A 2D sheet of Bi1 S3 Sb1 in P2_1/m (1 monolayer) was studied in HSE06@PBE, where its calculated smallest direct gap equals 1.790 eV.

O6 Sr2 Ti1 Zr1 in I4/m was studied in B3LYP, where its calculated smallest direct gap equals 4.552 eV.